Crystal, Space group, System, Functional, Result
Nb2C, #164, "-3.6% [0001] uniaxial strain, lateral dimensions fixed", r2SCAN, "density of states within about 0.2 eV of the Fermi level 0.415 states/eV per atom; mean Fermi velocity 3.407 10⁵ m/s; energy relative to the unstrained cell 27.94 meV/atom; uniaxial stress, positive in tension -17.80 GPa"
PdAuCu2, #160, -, PBEsol, density of states within about 0.2 eV of the Fermi level 0.391 states/eV per atom; mean Fermi velocity 7.565 10⁵ m/s; shear modulus (Hill average) 51.49 GPa; Young's modulus (Hill average) 140.8 GPa; elastic constant C11 260.9 GPa; elastic constant C12 144.4 GPa
ZrNbSiC, #186, in the ZrNbAlC lattice, PBEsol, density of states within about 0.2 eV of the Fermi level 0.412 states/eV per atom
MgNi2B2, #139, -, HSE06, density of states within about 0.2 eV of the Fermi level 0.406 states/eV per atom